First-principles data

compound & space group & system & measured & method & calculated E$_g$ [eV] \\
\hline
Sn$_2$S$_3$Te & Pmn2$_1$ & - & - & r2SCAN+rVV10 & 0.00 \\
RuRh$_7$ intermetallic & Fm$\bar{3}$m & - & - & LDA (VWN) & 0.00 \\
SiGeO4 & P1 & at 6 GPa & - & LDA & 4.53 \\
ZnBe$_2$MgSe$_3$S & Cm & - & - & DD-RSH-CAM & 4.05 \\
MgZr2N & R3m & - & - & HSE06 & 0.00 \\
Mg$_4$ZnO$_5$ (magnesium zinc oxide) & I4/mmm & under an applied pressure of 9 GPa & - & HSE06 & 4.96 \\
In$_2$GaP$_3$ (indium gallium phosphide) & I$\bar{4}$m2 & under an applied pressure of 4 GPa & - & evGW@r2SCAN & 2.10 \\
Mg2ZnO3 & C2/m & - & - & r2SCAN & 3.88 \\
Cd4SSeTe2 & I-42m & - & - & TASK & 1.77 \\
GaIn$_4$As$_4$Sb & I$\bar{4}$m2 & +1.5% biaxial strain parallel to (001) & - & PBE0 & 0.49 \\
CsBrF$_2$ & Pnnm & - & - & r2SCAN & 3.93 \\
VSiC$_2$ & Pmn2$_1$ & in the unit cell of WSiC$_2$ & - & HSE06 & 0.00 \\
Co2PtNi & I4/mmm & -1% biaxial strain in the (100) plane & - & HISS & 0.00 \\
Li2BaCaSb2 & P-3m1 & - & - & MS1 & 0.68 \\
AgSnGaF$_6$ (silver tin gallium fluoride) & P312 & under an applied pressure of 15 GPa & - & r2SCAN & 2.44 \\
Rb2InBiI6 & R-3 & -3.6% biaxial strain in the (11-20) plane, other dimensions held & - & HSE06 & 0.68 \\
SrPdSn$_3$ intermetallic & I4mm & - & - & HSE06 & 0.00 \\
ScZn$_2$NiB (scandium zinc nickel boride) & P4/mmm & - & - & HSEsol & 0.00 \\
Li$_2$AlIrO$_4$ (lithium aluminum iridium oxide) & P2/m & (100) in-plane biaxial strain of +2%, no out-of-plane cell relaxation & - & r2SCAN & 1.95 \\
Ba$_2$Ga$_2$O$_5$ (barium gallium oxide) & C2/m & in the unit cell of Ba$_2$In$_2$O$_5$ & - & HSE06 & 3.09 \\
hafnium(IV) silicate (HfSiO$_4$) & I4$_1$/amd & - & HfSiO4 (amorphous): band gap = 6.0 eV & HSE06 & 7.24 \\
BaZnMgTe3 & Cmcm & - & - & HSE06 & 1.09 \\
Ti$_2$NbSi$_2$ (titanium niobium silicide) & P4/mbm & - & - & WC & 0.00 \\
ε-InAu$_3$ & - & - & - & rMS-RPBEl & 0.00 \\